Formula	Functional	Remark	Decadic logarithm of the forward rate coefficient in s⁻¹ at 200 °C	Decadic logarithm of the forward rate coefficient in s⁻¹ at 300 °C	Decadic logarithm of the forward rate coefficient in s⁻¹ at 400 °C	log10 of the site-normalized backward rate constant in s⁻¹ at unit coverages, 300 °C
the reaction Ti(C2H5)CpCl2* → TiCpCl2* + C2H5* on Al-terminated γ-TiAl(110)	harmonic transition-state theory on rev-vdW-DF2	this method missed its lab check on barriers; the program warned about an electronic state	6.4	7.7	8.7	2.2